Calculated properties

With DFT (r2SCAN), we obtain for strontium oxyorthosilicate (space group I4/mcm) a highest polar longitudinal frequency of 1005 cm-1.
Calculations on ordered Sc2Se0.5S2.5 (space group C2/m) with DFT (r2SCAN) yield a highest polar longitudinal frequency of 426 cm-1.
With r2SCAN and r2SCAN+rVV10, we obtain for Ba2OS (space group Pmn2_1) a highest polar longitudinal frequency of 356 cm-1.
Calculations on Ta2VF12 (tantalum vanadium fluoride) (space group P-1) with r2SCAN+U+rVV10 and HSE06 yield a highest polar longitudinal frequency of 739 cm-1.
With r2SCAN and HSE06, we obtain for La2Cu2O5 (lanthanum copper oxide) (space group C2/m) a highest polar longitudinal frequency of 689 cm-1.
With DFT (r2SCAN), we obtain for ZnCu2Sr2O2S2 (space group I4/mmm) a highest polar longitudinal frequency of 566 cm-1.
With r2SCAN and r2SCAN+rVV10, we obtain for Ga2MgTe2Se2 (space group C2) a highest polar longitudinal frequency of 299 cm-1.
With PBEsol+U, we obtain for AlTi2O5 (aluminum titanium oxide) (space group Cmcm) a highest polar longitudinal frequency of 860 cm-1.
With DFT (r2SCAN), we obtain for LaY3O6 (lanthanum yttrium oxide) (space group Ia-3) a highest polar longitudinal frequency of 605 cm-1.
With r2SCAN and r2SCAN+rVV10, we obtain for MgAl2Se4 (space group I-4) a highest polar longitudinal frequency of 408 cm-1.
Calculations on Be3(AsO4)2·2H2O (space group C2/c) with DFT (r2SCAN) yield a highest polar longitudinal frequency of 3682 cm-1.
Calculations on VBa2OF6 (space group Cc) with r2SCAN+U and HSE06 yield a highest polar longitudinal frequency of 995 cm-1.
With DFT (r2SCAN), we obtain for half-Heusler AlLiGe a highest polar longitudinal frequency of 354 cm-1.
With r2SCAN+U and HSE06, we obtain for Ba4Mn2O7 (barium manganese oxide) (space group Cmce) a highest polar longitudinal frequency of 631 cm-1.
Calculations on MnPtSbO6 (space group Pc) with r2SCAN+U and HSE06 yield a highest polar longitudinal frequency of 783 cm-1.
Calculations on SrCaMnP2O8 (space group P-1) with r2SCAN+U and HSE06 yield a highest polar longitudinal frequency of 1158 cm-1.
Calculations on Mg2NiTa2O8 (magnesium nickel tantalum oxide) (space group C2/c) with r2SCAN+U and HSE06 yield a highest polar longitudinal frequency of 861 cm-1.
With DFT (r2SCAN), we obtain for Ca2Ag3TaO6 (calcium silver tantalum oxide) (space group C2/m) a highest polar longitudinal frequency of 693 cm-1.
With r2SCAN and r2SCAN+rVV10, we obtain for lead chloroiodide (space group Pnma) a highest polar longitudinal frequency of 205 cm-1.
With r2SCAN+U and HSE06, we obtain for NiCo4VS8 (nickel cobalt vanadium sulfide) (space group R3m) a highest polar longitudinal frequency of 445 cm-1.
With DFT (r2SCAN), we obtain for SbP3O9 (space group Cc) a highest polar longitudinal frequency of 1328 cm-1.
With r2SCAN and r2SCAN+rVV10, we obtain for Tl6SI4 (space group P4/mnc) a highest polar longitudinal frequency of 203 cm-1.
With r2SCAN+U and HSE06, we obtain for MnAlF5 (manganese aluminum fluoride) (space group C2/c) a highest polar longitudinal frequency of 792 cm-1.
Calculations on Rb6HgSe4 (rubidium mercury selenide) (space group P6_3mc) with r2SCAN and r2SCAN+rVV10 yield a highest polar longitudinal frequency of 162 cm-1.